We ran PBEsol on rescaled r2SCAN geometries on P trapped at a vacancy of O in RuO2 (P42/mnm) (remark: not checked against measurements; run without spin, though r2SCAN would give the crystal moments) and found that its log10 of the vacancy concentration per host atom required to trap 50% of the P at 100 °C is -28.1, its log10 of the vacancy concentration per host atom required to trap 50% of the P at 400 °C is -15.7 and its log10 of the vacancy concentration per host atom required to trap 50% of the P at 800 °C is -9.9.
When tetragonal (P42/nmc) HfO2 with Nd on 6.25% of the cation sites and compensating vacancies on 1.56% of the O sites (clamped to the polar phase's (001) plane at 0% biaxial strain, in its own lowest orientation, one quasi-random Hf30Nd2O63 cell) is calculated with DFT-LDA (remark: the same calculation in r2SCAN+rVV10 missed its lab check; the tetragonal cell is distorted, and is tetragonal only on average), the energy relative to the polar o-phase (Pca2_1) film is 53.1 meV per formula unit.